AlSbO3 (R-3) / r2SCAN+rVV10 / density: 4.71 g/cm³ / energy above competing phases: 1 meV/atom / cohesive energy: 5.43 eV/atom
hexagonal Be3CaO4 (P-62c) / r²SCAN / density: 2.80 g/cm³ / cohesive energy: 6.07 eV/atom
orthorhombic IrLa2P2Pt (Imm2), spin-restricted / r²SCAN / density: 9.58 g/cm³ / states at Fermi level: 0.405 per eV per atom
tetragonal lithium chlorite (P42/ncm) / r2SCAN+rVV10 / density: 2.26 g/cm³ / energy above competing phases: 251 meV/atom / cohesive energy: 3.00 eV/atom
monoclinic CuHfS5Ta (P21/m) / r2SCAN+rVV10 / density: 5.89 g/cm³ / energy above competing phases: 37 meV/atom / cohesive energy: 5.53 eV/atom
tetragonal B2CLuPd2 (I4/mmm) / r²SCAN / density: 9.40 g/cm³ / energy above competing phases: 132 meV/atom / cohesive energy: 5.90 eV/atom / states at Fermi level: 0.46 per eV per atom
monoclinic As8Nb3Ru (Cm) / r²SCAN / density: 7.59 g/cm³ / energy above competing phases: 109 meV/atom / cohesive energy: 4.51 eV/atom / states at Fermi level: 0.27 per eV per atom
RbIn(OH)4 (C2) / r²SCAN / density: 4.02 g/cm³ / energy above competing phases: 25 meV/atom / cohesive energy: 3.77 eV/atom
trigonal Rh2Sb2SnTh3 (P3m1) / r²SCAN / density: 9.57 g/cm³ / energy above competing phases: 24 meV/atom / cohesive energy: 5.69 eV/atom
tetragonal CoZr2 (I4/mcm) / r²SCAN / density: 7.18 g/cm³ / energy above competing phases: 46 meV/atom / cohesive energy: 5.54 eV/atom / states at Fermi level: 0.85 per eV per atom
rhombohedral B2HgLi2 (R-3m) / r²SCAN / density: 6.06 g/cm³ / energy above competing phases: 97 meV/atom / cohesive energy: 3.42 eV/atom / states at Fermi level: 0.21 per eV per atom
Y3NiIn3Ga2 (P-62m) / r²SCAN / density: 6.94 g/cm³ / cohesive energy: 4.02 eV/atom / states at Fermi level: 0.277 per eV per atom
tetragonal AgH2Rh2 (I4/mmm) / r²SCAN / density: 10.51 g/cm³ / cohesive energy: 3.60 eV/atom / states at Fermi level: 0.554 per eV per atom
orthorhombic MnMoP (Pnma) / r²SCAN / density: 7.92 g/cm³ / cohesive energy: 4.59 eV/atom / states at Fermi level: 0.445 per eV per atom
Sr(IO3)2 (P21) / r²SCAN / density: 5.07 g/cm³ / energy above competing phases: 44 meV/atom / cohesive energy: 3.46 eV/atom [experiment: Sr(IO3)2 (P-1): density 5.045 g/cm³ (288 K)]
Zr3In (I4/mmm) / GGA-PBE / density: 7.14 g/cm³ / energy above competing phases: 28 meV/atom / cohesive energy: 5.45 eV/atom / states at Fermi level: 0.98 per eV per atom
hexagonal AsCdRb (P63/mmc) / r2SCAN+rVV10 / density: 4.80 g/cm³ / energy above competing phases: 29 meV/atom / cohesive energy: 2.25 eV/atom
hexagonal CdSb2Se (P63mc) / r2SCAN+rVV10 / density: 5.83 g/cm³ / energy above competing phases: 110 meV/atom / cohesive energy: 2.66 eV/atom
orthorhombic HfInN4Ta (Ima2) / r²SCAN / density: 9.58 g/cm³ / energy above competing phases: -7 meV/atom / cohesive energy: 6.27 eV/atom
BaI3Br (P21) / r2SCAN+rVV10 / density: 4.66 g/cm³ / cohesive energy: 2.93 eV/atom
monoclinic NaNbSTe (P21/m) / r²SCAN / density: 5.21 g/cm³ / cohesive energy: 4.27 eV/atom / states at Fermi level: 0.217 per eV per atom
LiClF2 (C2) / r²SCAN / density: 2.24 g/cm³ / energy above competing phases: 88 meV/atom / cohesive energy: 2.90 eV/atom
triclinic potassium fluoroformate (P1) / r²SCAN / density: 2.12 g/cm³ / cohesive energy: 4.93 eV/atom
trigonal phosphorus pentoxide (P321) / r²SCAN / density: 2.64 g/cm³ / cohesive energy: 5.05 eV/atom [experiment: P2O5 (amorphous): density 2390 kg/m³ (293 K); P4O10 (phase not stated): cohesive energy 6734.3 kJ/mol (enthalpy of atomisation at 298 K)]
orthorhombic zinc hydroxyfluoride (Pmn21) / r²SCAN / density: 4.67 g/cm³ / energy above competing phases: 9 meV/atom / cohesive energy: 3.67 eV/atom
monoclinic AuBi2GeTe5 (P2/m) / r2SCAN+rVV10 / density: 7.54 g/cm³ / energy above competing phases: 62 meV/atom / cohesive energy: 2.96 eV/atom
orthorhombic Cl5CuLi4 (Cmmm) / r2SCAN+rVV10 / density: 2.73 g/cm³ / cohesive energy: 3.51 eV/atom
tetragonal O9P2Si2 (I4/m) / r²SCAN / density: 2.37 g/cm³ / energy above competing phases: 83 meV/atom / cohesive energy: 5.76 eV/atom
monoclinic B2F7Rb (C2) / r2SCAN+rVV10 / density: 2.65 g/cm³ / energy above competing phases: 19 meV/atom / cohesive energy: 5.12 eV/atom
Na3Hg2 (P42/mnm) / r²SCAN / density: 5.77 g/cm³ / energy above competing phases: 53 meV/atom / cohesive energy: 1.01 eV/atom / states at Fermi level: 0.44 per eV per atom [experiment: density 5.66 g/cm³ (Na3Hg2 type, X-ray density from lattice parameters)]
monoclinic H3I3LuN (Pm) / r2SCAN+D3 / density: 4.57 g/cm³ / energy above competing phases: 6 meV/atom
Cs2AgAuBr6 (I4/mmm) / r2SCAN+rVV10 / density: 5.31 g/cm³ / energy above competing phases: -11 meV/atom / cohesive energy: 2.82 eV/atom